Calculated properties

B2GP-PLYP-D3(BJ)//ωB97X-D3(BJ) run on unimolecular decomposition of CF2CFCF2(g) to CF2CFCF(g) and F(g), parent molecule: pentafluoroallyl radical (remark: not checked against measurements) finished: bond dissociation energy D_0 = 4.30 eV